compound, case, theory, height of the titanium atom over the uppermost atoms of the pristine surface [Å], Ti displacement from the ideal lattice site [Å], Ti–Si NN distance [Å], Ti–Ni NN distance [Å], Bader charge of the titanium atom [e], maximal displacement magnitude among host atoms [Å]
Ti in place of one Ni atom 0.1 Å below the Ni/Si-terminated NiSi(010) surface, "axes b < a < c, Ti relaxes off the site", rev-vdW-DF2, 0.42, 0.88, 2.48, 2.62, 1.16, 0.23